Computed values

r²SCAN gives tetragonal Zr₃BiTe (P4/nmm, tetragonal) a ΔEf of -0.54 eV atom⁻¹.